Calculations on tetragonal LaMg2TaO6 (space group P42/n) with DFT-r2SCAN (remark: without LO-TO splitting) yield an ω_max(Γ) of 761 cm-1.
Calculations on Ga4AlN5 (space group P-4m2) with r²SCAN+rVV10 (remark: without LO-TO splitting) yield an ω_max(Γ) of 825 cm-1.